Formula  Symmetry  Method  Bulk modulus B [GPa]
NiAlAs  F-43m  HISS  140